Simulation summary

compound	symmetry	system	theory	remark	result
Sn2HgCdSe2	Pccm, #49	(1,1) superlattice	DFT (LDA)	doubtful	average DOS within approximately ±0.4 eV of the Fermi level 0.186 states/eV per atom
AlCoGe	P4/nmm, #129	-	DFT (r2SCAN)	-	average DOS within approximately ±0.4 eV of the Fermi level 0.363 states/eV per atom; spin polarisation in the vicinity of the Fermi level 23.96 %; maximum site-projected spin moment 0.623 Bohr magnetons
ZnAuLa2SiGe	P-6m2, #187	(1,1) superlattice	optB88-vdW	-	average DOS within approximately ±0.4 eV of the Fermi level 0.666 states/eV per atom
Mo6MgCd	P-4m2	2 + 2 superlattice	BLYP	doubtful: the average over energy may be far from the value at the Fermi level itself, and can even change the other way	average DOS within approximately ±0.4 eV of the Fermi level 0.812 states/eV per atom
Cu3Ba2	R-3m, #166	-	TM	-	average DOS within approximately ±0.4 eV of the Fermi level 0.548 states/eV per atom
Al6TiZr	P4/nmm, #129	(2,2) superlattice	WC	-	average DOS within approximately ±0.4 eV of the Fermi level 0.327 states/eV per atom
SnAlAu	P4_2/mmc, #131	(1,1) superlattice	LDA+SOC	-	average DOS within approximately ±0.4 eV of the Fermi level 0.292 states/eV per atom
Cu3MgBa2P4	P-4m2, #115	-	DFT (PBEsol)	-	average DOS within approximately ±0.4 eV of the Fermi level 0.210 states/eV per atom
In2PdCuAu6	P3m1, #156	(2,2) superlattice	DFT (PBEsol)	-	average DOS within approximately ±0.4 eV of the Fermi level 0.357 states/eV per atom
AgCuRu2Mg4	P4/mmm, #123	(1,1) superlattice	DFT (PBEsol)	-	average DOS within approximately ±0.4 eV of the Fermi level 0.489 states/eV per atom; Voigt–Reuss–Hill shear modulus 56.90 GPa; aggregate Young's modulus Y (VRH) 144.7 GPa; elastic constant C11 174.8 GPa; elastic constant C12 59.15 GPa; elastic constant C13 84.38 GPa
Zr3Ta3Al2	R32	-	WC	-	average DOS within approximately ±0.4 eV of the Fermi level 1.210 states/eV per atom
TiHf2N	Cmmm, #65	-	r2SCAN+SOC	-	average DOS within approximately ±0.4 eV of the Fermi level 0.587 states/eV per atom